bare r-GeO₂(110) (r = rutile), reaction Ge* + WF6(g) → [1 W in Ge's place, with 2 F adsorbed]* + GeF4(g) at a top Ge atom (originally bonded to 5 O), in-plane supercell area: 1.43 nm2; ωB97M-V//r²SCAN+rVV10 (remark: not checked against measurements; sensitive to the slab's thickness); calculated reaction energy of the conversion reaction -0.99 eV
silylation channel of the gas-phase MoF₅ + SiH₂Cl₂ reaction leading to Mo(SiHCl₂)F₄ + HF; transition-state theory with Eckart tunneling on ωB97M-V//ωB97X-D3(BJ) (remark: not checked against measurements); log₁₀ reaction probability per collision (100 °C, high-pressure limit) -26.6; log₁₀ reaction probability per collision (200 °C, high-pressure limit) -22.2; log₁₀ reaction probability per collision (300 °C, high-pressure limit) -19.3; log₁₀ reaction probability per collision (400 °C, high-pressure limit) -17.2
wurtzite GaN (P63mc), Fe on Ga's site next to interstitial N, in its lowest form at each charge; DD-r²SCAN (remark: not checked against measurements); defect relaxation volume in charge state +1 at EF = E_VBM 12.3 Å^3; defect relaxation volume in charge state +1 at EF = E_CBM 18.3 Å^3; slope of defect formation energy vs. (001) biaxial tensile strain, charge state +1, Fermi level at VBM -324 meV/%; strain derivative of the defect formation energy for uniaxial stress along [100] (tensile strain positive), charge state +1, EF at the VBM, minimum over defect orientations -137 meV/%; maximum strain derivative of the defect formation energy over orientations, uniaxial tension along [100], charge state +1, Fermi level at the VBM -53 meV/%
gas-phase CH₃OH oxidative addition to the (acac)Cu fragment giving (acac)CuH(CH₃O), acac: acetylacetonate; r²SCAN-D4//ωB97X-D3(BJ) (remark: the same calculation in ωB97M-V missed its lab check on activation energies); activation enthalpy at 298 K relative to the separated reactants on the singlet surface 21.4 kJ mol⁻¹
ZrN (Fm-3m), K migration by the vacancy mechanism, on Zr's site, paired with a vacancy of Zr; r2SCAN; q_Bader(K) at the transition state 0.59 e; K magnetic moment at the saddle point 0 Bohr magnetons; V_rel (saddle point) 9.3 Å^3; closest K-N contact in the saddle-point configuration 2.37 angstrom; closest K-Zr contact in the saddle-point configuration 2.51 angstrom
AlN (aluminium nitride), Hf(Al)-Hᵢ associate, charge -1, spin 1/2, about C1 symmetry, nucleus: Hf with 1 H at 1.86 Å and 4 N at 2.03 to 2.15 Å, part of the defect and with the most spin; r²SCAN on HSE06 geometries (remark: hardly checked against measurements for such a metal; the orbital term is left out, and may be large; the isotropic part lacks core polarization); ¹⁷⁷Hf Fermi contact hyperfine interaction 117 MHz; axial part (A∥ − A_iso)/2 of the ¹⁷⁷Hf hyperfine tensor 22.9 MHz
WCl₅ on the (101) surface of α-cristobalite SiO₂ carrying 4.9 Si–CH₃ groups per nm², associative (non-dissociative) adsorption at 0.61 nm⁻²; rev-vdW-DF2//r²SCAN+rVV10 (remark: not checked against measurements; at best metastable, as a reacted form is lower in r2SCAN+rVV10); E_slab+ads − E_slab − E_ads,free -0.32 eV
*Mo(CH₂CHCH₂)₄ → *Mo(CH₂CHCH₂)₃(CH₂CHCH) + *H on Mo(110) predosed with hydrogen to 11.4 atoms nm⁻², periodic surface cell of 1.75 square nanometres; harmonic transition-state theory on optB88-vdW//rev-vdW-DF2 (remark: the same calculation in rev-vdW-DF2 missed its lab check on clean surfaces' barriers; may be too fast, as any rise to the separated fragments isn't counted); log10 of the forward rate constant in s⁻¹ at 200 °C 8.8; log10 of the forward rate constant in s⁻¹ at 300 °C 9.4; log10 of the forward rate constant in s⁻¹ at 400 °C 9.8
amorphous SiO₂ with an amorphous HfO₂ overlayer, Hf atom (bonded to 5 O at 1.93 to 2.19 Å and 1 H at 2.32 Å; bonded to the added H; 1.4 Å into the amorphous HfO2 from the interface) at an O vacancy with added H (charge +1; at the interface) in a stack; HSE06 ΔSCF (remark: atoms' shifts narrowly missed their lab check; one small model of the interface; the frozen core made Hf's shifts 21% too large in test molecules); core-level shift (CLS) of Hf 4f from its mean binding energy inside the pristine (defect-free) amorphous HfO₂ 0.27 eV
reconstructed amorphous InGaZnO₄ with OH, plus 5.2 HCl per nm², recoil ejection of H2O from the surface, 0 K, 1.16 nm² cell, kick of H₂O as one unit along the outward surface normal, not covalently bound, O 1.08 Å beneath the topmost atom; r²SCAN molecular dynamics (remark: not checked against measurements; may be off, as the trajectory didn't conserve energy well; a learned potential made the glass; the threshold for a recoil of one of its atoms alone could be quite different); critical recoil energy 1.12 eV; minimum recoil energy for ejection over the removal energy at frozen geometry 0.94
Ti(CH₃)Cl₃(a) → Ti(CH₂)Cl₃(a) + H(a) on Al-terminated Al₃Ti(110) predosed to a coverage of 10.0 Cl atoms/nm², periodic surface cell of 1.4 square nanometres; rev-vdW-DF2 (remark: this method missed its lab check on clean surfaces' barriers; the layer has a lower arrangement that the search missed; the surface itself rearranges; the layer rearranges into a higher form than its reference, and a lower one may exist; may include a further rebuilding of the surface; a lower path may have been missed); apparent activation barrier, referenced to the gas-phase reactant 1.83 eV
RuSi (ruthenium monosilicide) (Pm3̄m, no. 221), compressive loading in the [100] direction, uniaxial stress state; PBEsol; compressive Cauchy stress at a compressive strain of 0.8% 3.86 GPa; compressive Cauchy stress at a compressive strain of 2% 10.1 GPa; compressive Cauchy stress at a compressive strain of 4% 21.6 GPa; compressive Cauchy stress at a compressive strain of 6% 34.8 GPa; compressive Cauchy stress at a compressive strain of 8% 49.2 GPa; compressive Cauchy stress at a compressive strain of 10% 64.3 GPa